| formula | space group | functional | result |
|---|---|---|---|
| Ga5CoCe | P4/mmm | r2SCAN | states at the Fermi level per eV per atom of its element (Ce 5d) 0.31; states at the Fermi level per eV per atom of its element (Ce 4f) 1.36; states at the Fermi level per eV per atom of its element (Co 3d) 0.61; states at the Fermi level per eV per atom of its element (Ga 4s) 0.042; states at the Fermi level per eV per atom of its element (Ga 4p) 0.20 |
| Zn2Sr | Imma | r2SCAN | states at the Fermi level per eV per atom of its element (Sr 4d) 0.73; states at the Fermi level per eV per atom of its element (Zn 3d) 0.005 |